{"compound": "AlIn₃Sb₂As₂", "space_group": "Cmm2, No. 35", "method": "DFT (PBEsol)", "highest zone-center phonon frequency of the computed cell [cm-1]": 305.8, "ΔE_mix vs. P-43m AlIn₃As₄ and P-43m AlIn₃Sb₄ [meV atom⁻¹]": 23.44}
{"compound": "Ga4As3P", "space_group": "P-43m", "method": "GFN1-xTB (tight binding)", "highest zone-center phonon frequency of the computed cell [cm-1]": 289.3, "ΔE_mix vs. F-43m GaAs and F-43m GaP [meV atom⁻¹]": -14.63}
{"compound": "Pb₆ZnSnSe₃Te₅", "space_group": "Amm2, No. 38", "method": "GFN1-xTB (tight binding)", "highest zone-center phonon frequency of the computed cell [cm-1]": 182.0}
{"compound": "CuAu-ordered GaAlAs₂", "space_group": "P-4m2, No. 115", "method": "r2SCAN meta-GGA", "highest zone-center phonon frequency of the computed cell [cm-1]": 374.6}